Calculated properties

r²SCAN+rVV10 gives the etch step F2(g) → F (near the surface, with no covalent bond to it) + F (on its neighbour Si), with the surface's C-Si parted (the first reaction of F2 near the C-Si back bond of (*Si)3CF) on 4H-SiC(000-1), with one F on each top C atom (0.98 nm² cell) (remark: not checked against measurements; on the hexagonally stacked one of this polytype's two terraces) a reactant adsorption energy before reaction (negative means binding) of -0.11 eV and a ΔE_rxn (separated reactants → product) of -0.68 eV.

r²SCAN+rVV10 gives the etch step HCl(g) → Cl (on 3 Co) + H (on 3 Co) (HCl breaking its H-Cl bond) on uncovered Co(0001) surface (0.84 nm² cell) (remark: not checked against measurements) a reactant adsorption energy before reaction (negative means binding) of -0.25 eV and a ΔE_rxn (separated reactants → product) of -2.27 eV.

HSE06-D3(BJ)//r²SCAN+rVV10 gives the reaction SiH2Cl2(g) → SiH2Cl* + Cl* (dissociative adsorption) at the two atoms of one dimer (bare Si and bare Si) on otherwise H-saturated Si(001)(2×1) (2.36 nm² cell) (remark: not checked against measurements) a reactant adsorption energy (negative if bound) of -0.54 eV and a reaction energy ΔE, separated reactants → product of -2.59 eV.

rev-vdW-DF2//r²SCAN+rVV10 gives the reaction SnCl4(g) + H* → SnCl3* + HCl(g) (exchange with a surface group; the two bonds swap partners) at a surface Ge atom next to Ge on H-covered Si(001)-2×1 (2.36 nm² cell) (remark: not checked against measurements) a reactant adsorption energy (negative if bound) of -0.35 eV.

ωB97M-V//r²SCAN+rVV10 predicts that the reaction O-H* + SiH3(NSi2H6) → O-SiH3* + disilazane (first ligand exchange) on a-SiO2 surface, OH coverage 4.1 nm⁻² (1.45 nm² cell) (remark: not checked against measurements; one patch of a glass that a learned potential made) has a reactant adsorption energy (negative if bound) of -0.73 eV, an E(separated products) − E(separated reactants) of -0.49 eV, an E(separated products, best site found) − E(separated reactants) of -0.59 eV, an E(adsorbed products) − E(separated reactants), before desorption of -1.10 eV and a desorption energy E_des (gaseous product) of 0.61 eV.

RPBE//r²SCAN+rVV10 predicts that the etch step (*Ge)GeHCl2 + HF(g) → *GeH + GeHCl2F(g) (HF breaking the last Ge-Ge back bond) on Ge(111) with a monolayer of H (one on each outermost Ge atom) (1.25 nm² cell) (remark: not checked against measurements) has an E_ads of the reactant (negative if bound) of -0.05 eV, a net energy change from isolated reactants to isolated products of -0.19 eV, a reaction energy ΔE_r (free reactants to adsorbed products, desorption excluded) of 0.10 eV and a desorption energy E_des of the volatile product of -0.29 eV.

HSE06-D3(BJ)//r²SCAN+rVV10 predicts that the ligand transfer F* + AlCl(CH3)2 → Cl* + AlF(CH3)2, which hands Cl to a top Ca atom (originally bonded to 7 F) on (111) surface of CaF2 (1.52 nm² cell) (remark: not checked against measurements) has a reactant adsorption energy before reaction (negative means binding) of -1.92 eV, an energy of reaction between the separated reactants and the separated products of -0.47 eV, an energy of the adsorbed products relative to the separated reactants, before desorption of -2.41 eV and a desorption energy of the product molecule of 1.93 eV.

rev-vdW-DF2//r²SCAN+rVV10 gives the reaction PH2C(CH3)3(g) → PHC(CH3)3* + H* (dissociative adsorption; PHC(CH3)3 goes to the In atom and H to the P atom) at two bonded surface atoms (bare In and bare P) on clean InP(110) (1.47 nm² cell) (remark: not checked against measurements) an E_ads before reaction (negative = bound) of -1.04 eV and a product energy relative to the isolated reactants of -0.81 eV.

rev-vdW-DF2//r²SCAN+rVV10 predicts that the ligand transfer O* + MoF6 → O-MoF5* + F*, which hands F to a top Mo atom (originally bonded to 6 O) on bare alpha-MoO3(010) (1.29 nm² cell) (remark: not checked against measurements; the slab may be too thin) has a reactant adsorption energy before reaction (negative means binding) of -0.23 eV and a ΔE_rxn (separated reactants → product) of 0.48 eV.

HSE06-D3(BJ)//r²SCAN+rVV10 gives the etch step SF6(g) → F (on 1 Zr) + F (on 2 Zr) + SF4 (on 1 Zr), where the SF4 is held only through its F, with no bond from its S to the surface (SF6 breaking its S-F bond) on unmodified (-111) face of monoclinic-phase ZrO2 (1.33 nm² cell) (remark: not checked against measurements) a reactant adsorption energy before reaction (negative means binding) of -0.40 eV.

ωB97M-V//r²SCAN+rVV10 gives the reaction O-H* + MoO2Cl2 → O-MoO2Cl* + HCl (first ligand exchange) on GaN(0001), with OH on three in four of the top Ga atoms and H2O on the rest (1.05 nm² cell) (remark: not checked against measurements; other bonds change too; the polar slab has an unscreened field) a reactant adsorption energy (negative if bound) of -1.22 eV, an E(separated products) − E(separated reactants) of -0.19 eV, an E(adsorbed products) − E(separated reactants), before desorption of -0.54 eV and a desorption energy E_des (gaseous product) of 0.34 eV.

RPBE//r²SCAN+rVV10 predicts that the etch step (*N)Si(OH)3 + H2O(g) → *NH + Si(OH)4(g) (H2O breaking the last Si-N back bond; once the site has reacted with 2 H2O) on β-Si3N4(0001) surface with 6.0 NH2 and 6.0 NH groups per nm² (1.50 nm² cell) (remark: not checked against measurements) has a reactant adsorption energy before reaction (negative means binding) of -0.15 eV, an energy of reaction between the separated reactants and the separated products of -0.88 eV, an energy of the adsorbed products relative to the separated reactants, before desorption of -1.06 eV and a desorption energy of the product molecule of 0.17 eV.

r²SCAN+rVV10 gives the reaction O-H* + InMe3 → O-InMe2* + CH4 (first ligand exchange) on hydroxylated monoclinic HfO2(001), with 7.6 bridging OH per nm² (1.06 nm² cell) (remark: not checked against measurements) an E_ads before reaction (negative = bound) of -1.20 eV, a net energy change from isolated reactants to isolated products of -2.20 eV, an energy of reaction with all products still adsorbed, relative to the isolated reactants of -2.46 eV and a desorption energy of the gaseous byproduct of 0.27 eV.

ωB97M-V//r²SCAN+rVV10 gives the reaction O-H* + Sn(OMe)4 → O-Sn(OMe)3* + MeOH (first ligand exchange) on hydroxylated (0001) surface of wurtzite-type ZnO, bearing 5.6 bridging OH groups per square nanometre (1.08 nm² cell) (remark: not checked against measurements; other bonds change too; the polar slab has an unscreened field) a reactant adsorption energy (negative if bound) of -3.18 eV.

rev-vdW-DF2//r²SCAN+rVV10 gives the etch step *Mg + *OH + HCl(g) → *Mg-Cl + H2O(g) (HCl turning OH into H2O; once the site has reacted with 1 HCl) on clean MgO(100) surface (1.41 nm² cell) (remark: not checked against measurements) an E_ads of the reactant (negative if bound) of -0.68 eV and a net energy change from isolated reactants to isolated products of 0.58 eV.

r²SCAN+rVV10 predicts that the reaction SiH2Cl2(g) → SiH2Cl* + Cl* (dissociative adsorption) at the two atoms of one dimer (bare Si and bare Si) on otherwise hydrogen-terminated silicon (001)-(2×1) with one gallium atom in the nearest equivalent top site not bonded to the reaction site (no H on Ga, 2.36 nm² cell) (remark: not checked against measurements) has a reactant adsorption energy (negative if bound) of -0.50 eV and a reaction energy ΔE, separated reactants → product of -2.44 eV.